DFT results

DFT-r2SCAN gives a Ga atom (bonded to 4 O; 3.69 Å from the defect) at an O vacancy (charge +2; the missing O was bonded to 1 In and 2 Ga; nearest metals In at 2.5 Å, Ga at 2.6 Å, Ga at 2.8 Å, Zn at 3.3 Å and Zn at 3.3 Å) in low-density a-InGaZnO4 model with ρ = 4.75 g·cm⁻³ (remark: such values missed their lab check; a learned potential made the glass; the sign means little, as η is near 1) a NQCC C_Q for Ga-71 of 11.7 MHz and a ηQ of 0.90.